{"formula": "gas-phase dissociation AlMe(SiH3) → Al(SiH3) + CH3", "xc": "ωB97M-V//ωB97X-D3(BJ)", "remark": "not checked against measurements", "bond dissociation energy at 0 K [eV]": 1.97}
{"formula": "gas-phase dissociation InMe2F → InMe2 + F", "xc": "CCSD(T)//ωB97X-D3(BJ)", "remark": "not checked against measurements", "bond dissociation energy at 0 K [eV]": 5.26}
{"formula": "gas-phase dissociation In(NMe2) → In + NMe2", "xc": "PBE0-D3(BJ)//ωB97X-D3(BJ)", "remark": "not checked against measurements", "bond dissociation energy at 0 K [eV]": 2.36}
{"formula": "gas-phase dissociation SiCl2(PMe3) → SiCl(PMe3) + Cl", "xc": "ωB97M-V//ωB97X-D3(BJ)", "remark": "not checked against measurements", "bond dissociation energy at 0 K [eV]": 4.32}
{"formula": "bond scission in a free Mo(CO)(PF3) molecule to form Mo(PF3) and CO", "xc": "ωB97M-V//ωB97X-D3(BJ)", "remark": "not checked against measurements; a ground state's spin is unsure", "bond dissociation energy at 0 K [eV]": 1.68}
{"formula": "the gas-phase dissociation Cu(OMe)2 → Cu(OMe) + OCH3", "xc": "ωB97M-V//ωB97X-D3(BJ)", "remark": "not checked against measurements; the double hybrid and the other functionals disagree", "bond dissociation energy at 0 K [eV]": 2.46}
{"formula": "the gas-phase dissociation TiClBr → TiCl + Br", "xc": "r²SCAN-D4//ωB97X-D3(BJ)", "remark": "not checked against measurements", "bond dissociation energy at 0 K [eV]": 4.36}
{"formula": "the gas-phase dissociation PtBr2 → PtBr + Br", "xc": "ωB97M-V//ωB97X-D3(BJ)", "remark": "not checked against measurements", "bond dissociation energy at 0 K [eV]": 2.75}
{"formula": "unimolecular decomposition of BH2(NH3)(g) to BH(NH3)(g) and H(g)", "xc": "B2GP-PLYP-D3(BJ)//ωB97X-D3(BJ)", "remark": "not checked against measurements; a ground state's spin is unsure", "bond dissociation energy at 0 K [eV]": 4.18}
{"formula": "gas-phase dissociation Ni(CO)2(NMe3) → Ni(CO)(NMe3) + CO", "xc": "r²SCAN-D4//ωB97X-D3(BJ)", "remark": "not checked against measurements", "bond dissociation energy at 0 K [eV]": 1.62}
{"formula": "gas-phase dissociation C2F5CH=CH2 → CH2CHCF2 + CF3", "case": "parent molecule: 3,3,4,4,4-pentafluoro-1-butene", "xc": "PBE0-D3(BJ)//ωB97X-D3(BJ)", "remark": "not checked against measurements", "bond dissociation energy at 0 K [eV]": 3.24}
{"formula": "unimolecular decomposition of NbOBr3(g) to NbBr3(g) and O(g)", "xc": "r²SCAN-D4//ωB97X-D3(BJ)", "remark": "not checked against measurements", "bond dissociation energy at 0 K [eV]": 7.65}